Simulation summary

compound	system	theory	remark	result
adsorbed layer of F atoms on Cu(111)	surface cell area 0.9 nm²	harmonic free energies on optB88-vdW//rev-vdW-DF2	rough, and ignores reactions	equilibrium coverage (200 °C, under 10 Pa of F2) 15.5 per nm²; equilibrium coverage (300 °C, under 10 Pa of F2) 15.5 per nm²; equilibrium coverage (400 °C, under 10 Pa of F2) 15.5 per nm²
Mo(110) slab with a NH3 adsorbate layer	surface cell area 1.12 nm²	harmonic free energies on rev-vdW-DF2	rough, and ignores reactions	equilibrium coverage (200 °C, under 10 Pa of NH3) 0.0 per nm²; equilibrium coverage (300 °C, under 10 Pa of NH3) 0.0 per nm²; equilibrium coverage (400 °C, under 10 Pa of NH3) 0.0 per nm²
an adlayer of NH3 on Si-terminated IrSi(011) (axes b < a < c)	1.57 nm² cell	harmonic free energies on rev-vdW-DF2	not checked against measurements; rough, and ignores reactions	equilibrium coverage (200 °C, under 10 Pa of NH3) 0.6 per nm²; equilibrium coverage (300 °C, under 10 Pa of NH3) 0.0 per nm²; equilibrium coverage (400 °C, under 10 Pa of NH3) 0.0 per nm²
adsorbed layer of F atoms on Pt(111)	surface cell area 1.29 nm²	harmonic free energies on optB88-vdW//rev-vdW-DF2	rough, and ignores reactions	equilibrium coverage (200 °C, under 10 Pa of F2) 14.8 per nm²; equilibrium coverage (300 °C, under 10 Pa of F2) 14.8 per nm²; equilibrium coverage (400 °C, under 10 Pa of F2) 14.8 per nm²
adsorbed layer of O atoms on Ni(111)	surface cell area 0.85 nm²	harmonic free energies on RPBE//rev-vdW-DF2	not checked against measurements; rough, and ignores reactions	equilibrium coverage (200 °C, under 10 Pa of O2) 9.4 per nm²; equilibrium coverage (300 °C, under 10 Pa of O2) 9.4 per nm²; equilibrium coverage (400 °C, under 10 Pa of O2) 9.4 per nm²
an adlayer of PF3 on Ni/Si-terminated NiSi(010) (axes b < a < c)	1.16 nm² cell	harmonic free energies on r2SCAN+rVV10//rev-vdW-DF2	not checked against measurements; rough, and ignores reactions; a lower bound, as no denser layer was counted	equilibrium coverage (200 °C, under 10 Pa of PF3) 3.5 per nm²
Rh(111) slab with a NH3 adsorbate layer	surface cell area 1.01 nm²	harmonic free energies on rev-vdW-DF2	rough, and ignores reactions	equilibrium coverage (200 °C, under 10 Pa of NH3) 0.0 per nm²; equilibrium coverage (300 °C, under 10 Pa of NH3) 0.0 per nm²; equilibrium coverage (400 °C, under 10 Pa of NH3) 0.0 per nm²
I/CoSi2(110) adlayer system with atomic I on the mixed Co/Si termination	surface cell area 1.21 nm²	harmonic free energies on r2SCAN+rVV10//rev-vdW-DF2	not checked against measurements; rough, and ignores reactions; a lower bound, as no denser layer was counted	equilibrium coverage (200 °C, under 10 Pa of I2) 7.4 per nm²; equilibrium coverage (300 °C, under 10 Pa of I2) 7.4 per nm²